Calculated properties

At the PBEsol level, Ag_4/(2×1)-O/Mo(110) (θ_O = 0.5 ML, O at 3-fold hollow sites) (lowest-lying isomer found, unreacted with the support) (remark: the same calculation in r2SCAN+rVV10 missed its lab check; a larger cell may hold a lower, longer shape; rests on an intact structure that is metastable against reacting with the surface) shows an energy to split into adsorbed clusters of 2 and 2 atoms of -0.28 eV.